{"compound": "amorphous InGaZnO4", "system": "O atom (bonded to 2 Ga and 1 Zn at 1.84 to 1.95 Å), defect-free quenched configuration #1", "method": "r2SCAN meta-GGA", "remark": "such values missed their lab check; a learned potential made the glass", "NQCC C_Q for ¹⁷O [MHz]": 5.11, "quadrupole asymmetry parameter η": 0.13}